First-principles data

Calculations on Si on Al's site next to Te on As's site in zinc-blende AlAs (space group F-43m) (charge 0) with r²SCAN (remark: such values missed their lab check, which had only other elements; one k-point can split like atoms by about 0.3 eV) yield an Al 2p binding-energy shift from the defect-free crystal in the initial-state approximation (average of 3 atoms 3.9 Å from the defect center) of 0.15 eV, an Al 2p binding-energy shift from the defect-free crystal in the initial-state approximation (average of 2 atoms 4.0 Å from the defect center) of 0.07 eV and an Al 2p binding-energy shift from the defect-free crystal in the initial-state approximation (average of 3 atoms 4.2 Å from the defect center) of -0.11 eV.

With r²SCAN, we obtain for the C-Zr pair (C$_{\mathrm{O}}$–Zr$_{\mathrm{Al}}$) in α-Al$_2$O$_3$ (space group R$\bar{3}$c, No. 167) (charge state -1) (remark: such values missed their lab check, which had only other elements) an aluminum 2p initial-state core-level shift (CLS) in binding energy with respect to the pristine crystal, for the one atom with the lower value among 2 inequivalent types 2.2 Å from the center of the defect of -1.21 eV, an initial-state ΔE$_B$(Al 2p) w.r.t. perfect crystal (one atom at r = 2.2 Å from defect center, higher-valued of 2 site types at this r) of -1.11 eV and an initial-state chemical shift of the aluminum 2p binding energy for one atom 2.6 Å from the centre of the defect, referenced to the perfect lattice of -1.29 eV.

With r²SCAN, we obtain for Be on Al's site next to O on N's site in wurtzite AlN (space group P63mc) (charge 0) (remark: such values missed their lab check, which had only other elements) an Al 2p binding-energy shift from the defect-free crystal in the initial-state approximation (average of 3 atoms 2.5 Å from the defect center) of 0.38 eV, an Al 2p binding-energy shift from the defect-free crystal in the initial-state approximation (average of 2 atoms 3.6 Å from the defect center) of -0.10 eV and an Al 2p binding-energy shift from the defect-free crystal in the initial-state approximation (average of 2 atoms 3.8 Å from the defect center) of -0.09 eV.